| formula | case | method | remark | net Bader charge of the titanium atom in the ground state [e] | Bader charge on core-ionised Ti, counting the hole's positive charge [e] |
|---|---|---|---|---|---|
| bare C54-phase TiSi2(001) | surface Ti atom (bonded to 8 Si, and to O of the adsorbate; level with the adsorbate-free surface's top heavy atom) beside intact adsorbed iPrOH, 0.64 nm⁻² coverage | r2SCAN on r2SCAN+rVV10 geometries | the thin slab distorts; the surface is metastable, as it has a lower form | 1.34 | 0.94 |